Relaxed structures from a DFT study of Ti(N(CH3)2)2Cl2 adsorbed on Si/Ti-terminated Ti5Si3(0001)

They can include metastable forms and reference structures, such as a clean host or a free molecule. Learned potentials proposed many of the starting structures, and made any amorphous part.

A slab (C4Cl2H12N2Si36Ti55, net moment 1.4 μB), relaxed in rev-vdW-DF2 with the first 48 atoms held:
111
Lattice="12.894 0 0 -6.447 11.1665 0 0 0 25" pbc="T T F"
Si 6.447 0.807 6
Si 2.525 1.458 6
Si 10.369 1.458 6
Ti 0 1.858 6
Ti 4.838 2.793 6
Ti 8.056 2.793 6
Si 0 4.529 6
Si 3.922 5.18 6
Si 8.972 5.18 6
Ti 6.447 5.58 6
Ti -1.609 6.515 6
Ti 1.609 6.515 6
Si 6.447 8.251 6
Si -2.525 8.902 6
Si 2.525 8.902 6
Ti 0 9.303 6
Ti -4.838 10.237 6
Ti 4.838 10.237 6
Ti 4.298 0 7.276
Ti 8.596 0 7.276
Ti -2.149 3.722 7.276
Ti 2.149 3.722 7.276
Ti -4.298 7.444 7.276
Ti 4.298 7.444 7.276
Ti 1.609 0.929 8.552
Ti 11.285 0.929 8.552
Ti 6.447 1.864 8.552
Si 3.922 2.264 8.552
Si 8.972 2.264 8.552
Si 0 2.915 8.552
Ti 4.838 4.651 8.552
Ti 8.056 4.651 8.552
Ti 0 5.586 8.552
Si -2.525 5.987 8.552
Si 2.525 5.987 8.552
Si 6.447 6.637 8.552
Ti -1.609 8.373 8.552
Ti 1.609 8.373 8.552
Ti 6.447 9.308 8.552
Si -3.922 9.709 8.552
Si 3.922 9.709 8.552
Si 0 10.36 8.552
Ti 4.298 0 9.829
Ti 8.596 0 9.829
Ti -2.149 3.722 9.829
Ti 2.149 3.722 9.829
Ti -4.298 7.444 9.829
Ti 4.298 7.444 9.829
Ti -4.882 10.27 11.039
Si 10.334 1.479 11.091
Ti -0.006 1.819 11.084
Ti 4.883 2.814 11.056
Ti 8.031 2.82 11.07
Si 0.002 4.489 11.085
Si 3.901 5.198 11.081
Si 9.01 5.201 11.09
Ti 6.453 5.562 11.073
Ti -1.574 6.529 11.076
Ti 1.593 6.52 11.073
Si 6.441 8.224 11.081
Si 2.546 8.912 11.075
Ti -0.013 9.255 11.074
Ti 4.846 10.251 11.075
Si 6.454 0.77 11.155
Si 2.556 1.487 11.153
Si -2.576 8.921 11.176
Ti 4.291 0.014 12.466
Ti -2.135 3.72 12.535
Ti 2.149 3.747 12.532
Ti 4.295 7.45 12.534
Ti 8.567 7.422 12.526
Ti 2.17 11.157 12.525
Ti 4.869 4.654 13.435
Ti 1.605 8.353 13.428
Ti 6.427 9.347 13.431
Ti 11.289 0.922 13.46
Si 3.977 2.3 13.544
Ti 8.035 4.649 13.452
Ti 0.005 5.568 13.459
Si -3.97 9.723 13.496
Si 8.954 2.282 13.635
Si -2.514 5.995 13.633
Si -0.011 10.332 13.55
Ti 1.702 0.957 13.71
Ti 6.443 1.782 13.729
Si 0.01 2.878 13.661
Si 2.507 6.005 13.678
Si 6.438 6.62 13.685
Ti -1.679 8.431 13.748
Si 3.939 9.718 13.685
H -0.284 7.769 15.225
Ti -1.907 11.076 15.517
N -2.034 8.932 15.721
N 6.169 1.283 15.773
H 1.361 11.083 15.894
Cl 2.292 0.877 16.028
C -0.836 8.215 16.138
H -4.103 9.066 16.172
H 4.686 2.752 16.281
H -3.423 7.426 16.296
C 7.384 0.763 16.449
H 6.376 3.33 16.355
H 8.153 1.553 16.498
C -3.222 8.493 16.489
C 5.712 2.465 16.552
H -0.09 8.855 16.635
H -1.076 7.347 16.771
H 7.134 0.445 17.475
H 5.735 2.237 17.63
H -3.06 8.665 17.564
Cl -1.777 10.943 17.851

A slab (C4Cl2H12N2Si36Ti55, net moment 2.1 μB), relaxed in rev-vdW-DF2 with the first 48 atoms held:
111
Lattice="12.894 0 0 -6.447 11.1665 0 0 0 25" pbc="T T F"
Si 6.447 0.807 6
Si 2.525 1.458 6
Si 10.369 1.458 6
Ti 0 1.858 6
Ti 4.838 2.793 6
Ti 8.056 2.793 6
Si 0 4.529 6
Si 3.922 5.18 6
Si 8.972 5.18 6
Ti 6.447 5.58 6
Ti -1.609 6.515 6
Ti 1.609 6.515 6
Si 6.447 8.251 6
Si -2.525 8.902 6
Si 2.525 8.902 6
Ti 0 9.303 6
Ti -4.838 10.237 6
Ti 4.838 10.237 6
Ti 4.298 0 7.276
Ti 8.596 0 7.276
Ti -2.149 3.722 7.276
Ti 2.149 3.722 7.276
Ti -4.298 7.444 7.276
Ti 4.298 7.444 7.276
Ti 1.609 0.929 8.552
Ti 11.285 0.929 8.552
Ti 6.447 1.864 8.552
Si 3.922 2.264 8.552
Si 8.972 2.264 8.552
Si 0 2.915 8.552
Ti 4.838 4.651 8.552
Ti 8.056 4.651 8.552
Ti 0 5.586 8.552
Si -2.525 5.987 8.552
Si 2.525 5.987 8.552
Si 6.447 6.637 8.552
Ti -1.609 8.373 8.552
Ti 1.609 8.373 8.552
Ti 6.447 9.308 8.552
Si -3.922 9.709 8.552
Si 3.922 9.709 8.552
Si 0 10.36 8.552
Ti 4.298 0 9.829
Ti 8.596 0 9.829
Ti -2.149 3.722 9.829
Ti 2.149 3.722 9.829
Ti -4.298 7.444 9.829
Ti 4.298 7.444 9.829
Ti 0.002 1.826 11.033
Ti -4.869 10.255 11.045
Ti 4.867 10.252 11.032
Si 6.448 0.784 11.069
Ti 4.874 2.812 11.062
Ti 8.024 2.812 11.062
Si 0.001 4.479 11.12
Si 3.905 5.189 11.062
Si 8.992 5.19 11.069
Ti 6.449 5.539 11.061
Ti -1.582 6.529 11.092
Ti 1.583 6.53 11.097
Si -2.566 8.925 11.112
Si 2.568 8.926 11.12
Ti 0.001 9.272 11.092
Si 2.557 1.477 11.164
Si 10.341 1.474 11.156
Si 6.446 8.213 11.164
Ti 4.349 0.008 12.528
Ti 8.547 0.014 12.53
Ti 2.194 3.772 12.527
Ti 10.709 3.757 12.53
Ti 4.276 7.38 12.526
Ti 8.615 7.395 12.528
Ti 6.454 1.845 13.456
Si 0.009 2.928 13.521
Ti 4.82 4.661 13.455
Ti 8.076 4.654 13.456
Ti -0.001 5.58 13.483
Ti -1.607 8.372 13.468
Ti 1.613 8.377 13.483
Si -3.914 9.703 13.541
Si 3.914 9.695 13.52
Ti 11.345 0.894 13.623
Si 3.965 2.288 13.617
Si 8.937 2.284 13.633
Si 6.447 6.587 13.616
Ti 1.599 0.921 13.7
Si -2.482 6.01 13.732
Si 2.476 6.014 13.749
Ti 6.446 9.319 13.699
Si 0.001 10.31 13.732
N 1.804 1.037 15.867
N 6.439 9.082 15.865
Cl 10.992 1.1 16.029
H 4.915 7.619 16.146
H -4.377 8.622 16.053
H -3.229 10.615 16.067
Ti -6.323 11.092 16.054
H 2.324 3.085 16.151
H 3.897 1.076 16.252
H 0.58 2.749 16.258
H 7.427 7.24 16.263
H 4.346 9.302 16.259
C 3.017 0.447 16.478
C 1.576 2.357 16.511
C 7.551 8.317 16.475
C 5.179 8.628 16.509
H 2.892 0.377 17.572
H 1.652 2.259 17.606
H 7.559 8.471 17.568
H 5.302 8.606 17.604
Cl -6.219 11.031 18.349

A slab (C4Cl2H12N2Si36Ti55, net moment 1.9 μB), relaxed in rev-vdW-DF2 with the first 48 atoms held:
111
Lattice="12.894 0 0 -6.447 11.1665 0 0 0 25" pbc="T T F"
Si 6.447 0.807 6
Si 2.525 1.458 6
Si 10.369 1.458 6
Ti 0 1.858 6
Ti 4.838 2.793 6
Ti 8.056 2.793 6
Si 0 4.529 6
Si 3.922 5.18 6
Si 8.972 5.18 6
Ti 6.447 5.58 6
Ti -1.609 6.515 6
Ti 1.609 6.515 6
Si 6.447 8.251 6
Si -2.525 8.902 6
Si 2.525 8.902 6
Ti 0 9.303 6
Ti -4.838 10.237 6
Ti 4.838 10.237 6
Ti 4.298 0 7.276
Ti 8.596 0 7.276
Ti -2.149 3.722 7.276
Ti 2.149 3.722 7.276
Ti -4.298 7.444 7.276
Ti 4.298 7.444 7.276
Ti 1.609 0.929 8.552
Ti 11.285 0.929 8.552
Ti 6.447 1.864 8.552
Si 3.922 2.264 8.552
Si 8.972 2.264 8.552
Si 0 2.915 8.552
Ti 4.838 4.651 8.552
Ti 8.056 4.651 8.552
Ti 0 5.586 8.552
Si -2.525 5.987 8.552
Si 2.525 5.987 8.552
Si 6.447 6.637 8.552
Ti -1.609 8.373 8.552
Ti 1.609 8.373 8.552
Ti 6.447 9.308 8.552
Si -3.922 9.709 8.552
Si 3.922 9.709 8.552
Si 0 10.36 8.552
Ti 4.298 0 9.829
Ti 8.596 0 9.829
Ti -2.149 3.722 9.829
Ti 2.149 3.722 9.829
Ti -4.298 7.444 9.829
Ti 4.298 7.444 9.829
Ti -1.568 6.546 11.044
Si 6.445 0.763 11.092
Si 2.546 1.475 11.079
Si 10.335 1.476 11.083
Ti -0.005 1.841 11.072
Ti 4.854 2.797 11.071
Ti 8.021 2.805 11.079
Si 0.005 4.502 11.079
Si 3.898 5.191 11.077
Ti 6.459 5.531 11.067
Ti 1.599 6.529 11.076
Si -2.558 8.93 11.149
Si 2.559 8.924 11.092
Ti 0.006 9.263 11.079
Ti -4.884 10.258 11.056
Ti 4.865 10.261 11.075
Si 9.02 5.198 11.171
Si 6.441 8.212 11.157
Ti 4.292 0.022 12.53
Ti 8.595 0.007 12.539
Ti -2.126 3.694 12.526
Ti 2.149 3.725 12.534
Ti 4.277 7.439 12.527
Ti -4.294 7.453 12.475
Ti 1.574 0.927 13.431
Ti 4.852 4.614 13.423
Ti 0.023 5.609 13.434
Ti 11.295 0.934 13.452
Ti 6.439 1.87 13.456
Si -2.473 5.999 13.502
Si 6.45 6.587 13.549
Ti 1.609 8.37 13.462
Si -3.976 9.739 13.548
Si 3.947 9.728 13.646
Si -0.004 10.333 13.645
Si 3.936 2.278 13.678
Si 8.94 2.288 13.662
Si 0.008 2.894 13.684
Ti 8.143 4.723 13.75
Si 2.51 5.995 13.681
Ti -1.69 8.408 13.692
Ti 6.456 9.207 13.738
Ti 8.377 7.359 15.557
N 8.314 5.232 15.796
N 6.745 8.713 15.785
H 5.134 7.315 15.914
Cl -2.237 8.312 16.003
H 6.203 5.09 16.114
H -2.458 5.188 16.075
H -4.691 10.207 16.292
H 6.508 10.776 16.296
H 9.609 3.645 16.389
H 7.125 3.602 16.488
C 7.143 4.705 16.537
C 9.528 4.74 16.5
C 5.549 8.164 16.473
H 4.765 8.938 16.535
C -5.723 9.922 16.54
H 5.817 7.843 17.493
H 7.197 5.013 17.596
H 9.473 4.999 17.569
H 7.117 9.728 17.624
Cl 8.365 7.364 17.892

A slab (C4Cl2H12N2Si36Ti55, net moment 1.2 μB), relaxed in rev-vdW-DF2 with the first 48 atoms held:
111
Lattice="12.894 0 0 -6.447 11.1665 0 0 0 25" pbc="T T F"
Si 6.447 0.807 6
Si 2.525 1.458 6
Si 10.369 1.458 6
Ti 0 1.858 6
Ti 4.838 2.793 6
Ti 8.056 2.793 6
Si 0 4.529 6
Si 3.922 5.18 6
Si 8.972 5.18 6
Ti 6.447 5.58 6
Ti -1.609 6.515 6
Ti 1.609 6.515 6
Si 6.447 8.251 6
Si -2.525 8.902 6
Si 2.525 8.902 6
Ti 0 9.303 6
Ti -4.838 10.237 6
Ti 4.838 10.237 6
Ti 4.298 0 7.276
Ti 8.596 0 7.276
Ti -2.149 3.722 7.276
Ti 2.149 3.722 7.276
Ti -4.298 7.444 7.276
Ti 4.298 7.444 7.276
Ti 1.609 0.929 8.552
Ti 11.285 0.929 8.552
Ti 6.447 1.864 8.552
Si 3.922 2.264 8.552
Si 8.972 2.264 8.552
Si 0 2.915 8.552
Ti 4.838 4.651 8.552
Ti 8.056 4.651 8.552
Ti 0 5.586 8.552
Si -2.525 5.987 8.552
Si 2.525 5.987 8.552
Si 6.447 6.637 8.552
Ti -1.609 8.373 8.552
Ti 1.609 8.373 8.552
Ti 6.447 9.308 8.552
Si -3.922 9.709 8.552
Si 3.922 9.709 8.552
Si 0 10.36 8.552
Ti 4.298 0 9.829
Ti 8.596 0 9.829
Ti -2.149 3.722 9.829
Ti 2.149 3.722 9.829
Ti -4.298 7.444 9.829
Ti 4.298 7.444 9.829
Ti 0.009 1.81 11.045
Ti 1.54 6.556 11.044
Ti 4.884 10.255 11.044
Si 6.448 0.772 11.095
Si 2.564 1.468 11.079
Si 10.351 1.468 11.063
Ti 4.872 2.813 11.088
Ti 8.038 2.804 11.08
Si 9.003 5.197 11.095
Ti 6.447 5.541 11.088
Ti -1.594 6.527 11.053
Si 6.458 8.213 11.079
Si -2.552 8.918 11.084
Ti -0.002 9.284 11.054
Ti -4.858 10.249 11.076
Si -0.012 4.485 11.172
Si 3.879 5.205 11.194
Si 2.558 8.935 11.173
Ti 8.613 0.054 12.527
Ti 2.142 3.666 12.511
Ti 10.707 3.681 12.527
Ti -4.296 7.444 12.537
Ti 4.344 7.479 12.511
Ti -2.147 11.165 12.537
Ti 11.257 0.946 13.448
Si 2.458 6.026 13.405
Ti -1.532 8.329 13.409
Ti 1.631 0.918 13.454
Ti 6.444 1.886 13.461
Ti 8.036 4.643 13.461
Ti 6.468 9.296 13.453
Si -0.015 2.84 13.563
Si -2.5 5.981 13.601
Si 3.98 9.76 13.562
Si 0.018 10.341 13.602
Si 3.953 2.274 13.664
Si 8.923 2.293 13.728
Si 6.455 6.606 13.666
Si -3.926 9.711 13.671
Ti 4.692 4.736 13.78
Ti 0.017 5.502 13.773
Ti 1.693 8.402 13.775
N 0.315 5.22 15.911
Ti 2.082 6.242 15.947
N 2.091 8.284 15.911
H 1.564 3.493 16.063
Cl 4.212 5.011 16.133
H 4.21 8.055 16.058
H -0.173 3.178 16.281
H -1.078 6.79 16.305
H 0.039 8.716 16.31
H 3.624 9.719 16.282
C 0.636 3.897 16.498
C 3.401 8.659 16.497
H -1.712 5.146 16.552
H 1.153 10.082 16.554
C -0.823 5.787 16.674
C 1.036 8.991 16.677
H 0.757 3.987 17.59
H 3.386 8.507 17.588
H -0.564 5.854 17.745
H 1.11 8.733 17.747
Cl 2.042 6.264 18.267

A slab (C4Cl2H12N2Si36Ti55, net moment 1.4 μB), relaxed in rev-vdW-DF2 with the first 48 atoms held:
111
Lattice="12.894 0 0 -6.447 11.1665 0 0 0 25" pbc="T T F"
Si 6.447 0.807 6
Si 2.525 1.458 6
Si 10.369 1.458 6
Ti 0 1.858 6
Ti 4.838 2.793 6
Ti 8.056 2.793 6
Si 0 4.529 6
Si 3.922 5.18 6
Si 8.972 5.18 6
Ti 6.447 5.58 6
Ti -1.609 6.515 6
Ti 1.609 6.515 6
Si 6.447 8.251 6
Si -2.525 8.902 6
Si 2.525 8.902 6
Ti 0 9.303 6
Ti -4.838 10.237 6
Ti 4.838 10.237 6
Ti 4.298 0 7.276
Ti 8.596 0 7.276
Ti -2.149 3.722 7.276
Ti 2.149 3.722 7.276
Ti -4.298 7.444 7.276
Ti 4.298 7.444 7.276
Ti 1.609 0.929 8.552
Ti 11.285 0.929 8.552
Ti 6.447 1.864 8.552
Si 3.922 2.264 8.552
Si 8.972 2.264 8.552
Si 0 2.915 8.552
Ti 4.838 4.651 8.552
Ti 8.056 4.651 8.552
Ti 0 5.586 8.552
Si -2.525 5.987 8.552
Si 2.525 5.987 8.552
Si 6.447 6.637 8.552
Ti -1.609 8.373 8.552
Ti 1.609 8.373 8.552
Ti 6.447 9.308 8.552
Si -3.922 9.709 8.552
Si 3.922 9.709 8.552
Si 0 10.36 8.552
Ti 4.298 0 9.829
Ti 8.596 0 9.829
Ti -2.149 3.722 9.829
Ti 2.149 3.722 9.829
Ti -4.298 7.444 9.829
Ti 4.298 7.444 9.829
Ti -0.002 9.216 11.03
Ti -4.874 10.267 11.048
Si 2.556 1.483 11.08
Si 10.338 1.487 11.081
Ti 0.001 1.832 11.076
Ti 4.872 2.812 11.083
Ti 8.018 2.816 11.075
Si 0 4.495 11.084
Si 3.892 5.199 11.096
Si 9 5.201 11.093
Ti 6.446 5.564 11.073
Ti -1.592 6.521 11.057
Ti 1.592 6.517 11.057
Si 6.444 8.231 11.07
Si 2.563 8.906 11.132
Ti 4.869 10.267 11.066
Si 6.447 0.747 11.223
Si -2.569 8.913 11.165
Ti 4.244 0.01 12.53
Ti 8.666 0.005 12.513
Ti -2.152 3.731 12.536
Ti 2.15 3.722 12.539
Ti 8.551 7.441 12.53
Ti 4.328 7.454 12.53
Ti 1.602 0.952 13.449
Ti 4.877 4.626 13.445
Ti 8.014 4.634 13.447
Ti -0.003 5.644 13.416
Si 0.009 10.266 13.37
Ti 11.275 0.951 13.46
Ti 6.442 9.278 13.453
Si 3.956 2.283 13.648
Si 8.928 2.289 13.625
Si -2.525 6.013 13.609
Si 2.522 5.997 13.623
Si -4.005 9.738 13.584
Si 3.999 9.743 13.646
Si -0.005 2.905 13.67
Si 6.438 6.592 13.707
Ti 1.68 8.398 13.661
Ti -1.69 8.439 13.762
Ti 6.445 1.636 13.874
N -1.665 8.8 15.894
Ti -0.063 10.115 15.906
N 6.489 1.048 15.969
Cl 1.845 8.716 16.037
H -0.506 7.014 16.138
H 8.584 0.663 16.184
H -2.997 10.437 16.19
H 4.438 1.465 16.382
H -3.745 8.833 16.363
H 8.11 2.345 16.493
H -2.241 6.853 16.54
C 7.8 1.296 16.632
C -1.367 7.522 16.599
C -2.83 9.416 16.567
H 5.544 2.824 16.689
C 5.436 1.728 16.761
H 7.73 1.077 17.709
H -1.126 7.721 17.657
H -2.66 9.459 17.655
H 5.509 1.43 17.821
Cl -0.114 10.076 18.235
